DFT results

Ru-for-Al substitution at the CSL interface of NiAl(110) and WC-type TaN(0001) (Ta-terminated), one solute atom per 1.51 nm², matched at 13:20 surface cells, rotated by 16.1°, TaN strained by 1.5% and -0.6% by DFT-r2SCAN (remark: not checked against measurements; an idealized interface, with no sites tried inside the TaN; the host has moments that may be an artifact; the conductor would break within itself first) => free-surface segregation energy from a substitutional site in bulk NiAl (negative if bound) (solute on the NiAl fracture surface) -0.13 eV